Simulation summary

Compound, Symmetry, Case, Method, Remark, Aggregate shear-wave velocity V_S [km/s], Debye temperature from elastic wave velocities [K]
Ag₂CdSnSTe₃, Cm, "Cm-ordered, unlike-pair fraction 50%", PET-OMat-S (machine-learned potential), -, 1.507, 158.5
YMnC, P4₂/mmc, -, DFT (PBEsol), not the ground state, 3.531, 467.7
Ir2CoAl4, P4/mmm, -, DFT (PBEsol), -, 2.688, 370.6
KAlSeS, P1̄, "P1̄-ordered, unlike-pair fraction 43%", PET-OMAD-S (machine-learned potential), -, 1.863, 204.0
MgTi₃Cu₄, R3̄m, -, DFT (r2SCAN), -, 2.739, 375.9
SrCa₃MgIn₃, R3̄m, "R3̄m-ordered, unlike-pair fraction 50%", SevenNet-0 (machine-learned potential), -, 1.574, 168.9
Ag2CdGeSSe3, Aem2, -, PET-OMAD-S (machine-learned potential), -, 1.611, 185.7
CrV2MoN4, P-3m1, P-3m1 order with 9% unlike pairs, SevenNet-l3i5 (machine-learned potential), -, 4.215, 673.6
GaBP₂, R3m, -, vdW-DF3-opt2, -, 4.522, 592.4
HfCo₂Ga, P4₂/mmc, -, PET-OMat-S (machine-learned potential), -, 2.475, 342.6
Pd4AgAu2, C2, C2 order, PET-OMat-S (machine-learned potential), -, 1.621, 214.9
Gd₂NBi, P4/nmm, -, DFT (PBEsol), -, 1.863, 216.9
RuB, Immm, -, hybrid DFT (HSE06), -, 4.337, 666.2
W₂CrMn₃, R3̄m, -, DFT (r2SCAN), doubtful, 3.305, 462.1
RuPt₄Ni₃, I4/mmm, -, DFT (r2SCAN), -, 2.457, 343.3
TaNbB₄, Cmmm, -, PET-OMat-S (machine-learned potential), -, 4.665, 730.1